Relaxed structures from a DFT study of the gas-phase ligand exchange MoOCl3 + Zn(C2H5)2 → MoO(C2H5)Cl2 + Zn(C2H5)Cl

They can include metastable forms and fragments. Learned potentials proposed many of the starting structures.

The products' complex (4 C, 3 Cl, 10 H, 1 Mo, 1 O and 1 Zn atoms, doublet), relaxed in ωB97X-D3(BJ):
20
pbc="F F F"
Mo 1.253 1.722 0.679
Cl -0.652 1.015 2.107
Cl 0.745 -0.379 -0.467
Cl 0.705 3.861 1.294
O 2.759 1.454 1.254
Zn -0.694 -1.108 1.236
C 1.534 2.447 -1.287
H 2.104 1.695 -1.855
H 2.139 3.364 -1.215
C 0.178 2.728 -1.936
H -0.459 1.828 -1.972
H -0.372 3.516 -1.398
H 0.306 3.068 -2.977
C -1.478 -2.872 1.539
H -2.569 -2.748 1.651
H -1.118 -3.24 2.515
C -1.16 -3.885 0.43
H -1.539 -3.553 -0.55
H -1.61 -4.871 0.635
H -0.074 -4.041 0.317

An intermediate (4 C, 3 Cl, 10 H, 1 Mo, 1 O and 1 Zn atoms, doublet), relaxed in ωB97X-D3(BJ):
20
pbc="F F F"
Mo -1.416 0.39 -1.927
Cl -1.879 0.973 0.306
Cl -0.368 -1.716 -2.042
Cl -3.441 -0.72 -1.944
O -1.519 1.449 -3.172
Zn 0.172 -0.5 0.179
C 0.86 -1.402 1.77
H 1.385 -0.659 2.394
H 1.625 -2.131 1.453
C -0.243 -2.098 2.581
H -1.012 -1.385 2.921
H -0.76 -2.871 1.989
H 0.161 -2.595 3.48
C 0.709 1.005 -1.393
H 0.94 0.937 -2.47
H 1.565 0.414 -0.993
C 0.79 2.443 -0.882
H 0.022 3.079 -1.348
H 1.773 2.89 -1.106
H 0.635 2.497 0.206

The products' complex (4 C, 3 Cl, 10 H, 1 Mo, 1 O and 1 Zn atoms, doublet), relaxed in ωB97X-D3(BJ):
20
pbc="F F F"
Mo 1.434 -0.418 -1.53
Cl 1.254 0.692 0.652
Cl -0.731 -1.395 -0.836
Cl 0.737 -0.791 -3.681
O 2.779 -1.326 -1.332
Zn -0.512 -0.654 1.344
C -1.438 -1.016 3.027
H -1.773 -0.05 3.443
H -0.695 -1.407 3.744
C -2.619 -1.986 2.892
H -3.389 -1.602 2.202
H -2.302 -2.967 2.503
H -3.114 -2.166 3.862
C 2.119 1.478 -2.165
H 2.671 1.333 -3.106
H 2.815 1.871 -1.407
C 0.923 2.411 -2.363
H 0.255 2.048 -3.159
H 1.258 3.422 -2.65
H 0.328 2.524 -1.441

An intermediate (4 C, 3 Cl, 10 H, 1 Mo, 1 O and 1 Zn atoms, doublet), relaxed in ωB97X-D3(BJ):
20
pbc="F F F"
Mo -0.042 2.381 -0.379
Cl -0.79 3.673 1.382
Cl 1.32 1.25 1.169
Cl -2.193 1.427 -0.468
O 0.543 3.463 -1.46
Zn -0.397 -0.324 0.164
C -0.81 -2.03 1.02
H 0.067 -2.692 0.919
H -1.627 -2.515 0.459
C -1.193 -1.872 2.498
H -0.385 -1.402 3.082
H -2.088 -1.241 2.623
H -1.413 -2.845 2.971
C 0.404 0.59 -1.714
H -0.051 1.167 -2.537
H -0.138 -0.374 -1.857
C 1.902 0.377 -1.926
H 2.451 1.33 -1.903
H 2.103 -0.099 -2.9
H 2.337 -0.263 -1.143
